DFT results

clean Ru(0001) vs. amorphous SiO2 with 4.1 OH/nm², initial uptake of RuO4 after the inhibitor iodoethane (100 Pa; a layer with a one-molecule gap in each cell wherever it stays), precursor at 10 Pa by transition-state theory on optB88-vdW//r²SCAN+rVV10 (no better than guessing on published processes) (remark: r2SCAN+rVV10 missed its lab check on sticking probabilities; first steps on ideal surfaces, not a film's selectivity; one patch of a glass that a learned potential made; the limits are for a further step that takes 1 s or no time; the slab has a lower form; this approach missed its lab check on selectivity; uptake on Ru(0001) may be too high) → lower limit of log10 of the uptake rate on Ru(0001) over that on SiO2 (150 °C) 10.1, lower limit of log10 of the uptake rate on Ru(0001) over that on SiO2 (250 °C) 9.0, lower limit of log10 of the uptake rate on Ru(0001) over that on SiO2 (350 °C) 8.2, upper limit of log10 of the uptake rate on Ru(0001) over that on SiO2 (150 °C) 22.2, upper limit of log10 of the uptake rate on Ru(0001) over that on SiO2 (250 °C) 21.1, upper limit of log10 of the uptake rate on Ru(0001) over that on SiO2 (350 °C) 20.3